Crystal; System; Functional; Remark; Binding energy Eb of the nitrogen 1s level with respect to the vacuum level of the surface without adsorbates (calibrated to one measured line) [eV]; N 1s CLS relative to the substrate component [eV]
β-Si3N4(0001) surface with 6.0 NH2 and 6.0 NH groups per nm²; "surface N atom (bonded to H and Si, and to Si of the adsorbate; donating an H bond to N; level with the adsorbate-free surface's top heavy atom) beside the adsorbed product of the step N-H* + Si2H6 → N-SiH3* + SiH4, coverage 0.67 per nm²"; PBEsol ΔSCF on r2SCAN+rVV10 geometries; "its lab check passed, but had no case like this; the product may have lower forms"; 401.60; 1.05